amorphous gallium-zinc oxide (1:2 Ga:Zn), O atom (of those within 4 Å) whose 1s level changes most at an O vacancy (charge +2) | r2SCAN with half a core hole (remark: such values missed their lab check; a learned potential made the glass; most sites include a lasting rearrangement of the glass) | shift of the intensity-weighted mean energy of the oxygen K-edge absorption from the same atom's defect-free value, averaged across 31 sites: -0.09 eV | change in centroid energy of an atom's O K-edge absorption on introducing the defect, lowest of 31 sites: -0.73 eV | O K-edge XANES centroid shift vs. the same atom without the defect (max of 31 sites): 0.51 eV | 1σ(ΔE$_{centroid}$) for O K-edge absorption over 31 sites: 0.26 eV | O K-edge XAS center-of-mass shift vs. the same atom with no defect (avg. of the 5 sites with 2 O–Ga and 1 O–Zn bonds): -0.07 eV | O K-edge XAS center-of-mass shift vs. the same atom with no defect (avg. of the 4 sites with 2 O–Ga and 2 O–Zn bonds): -0.14 eV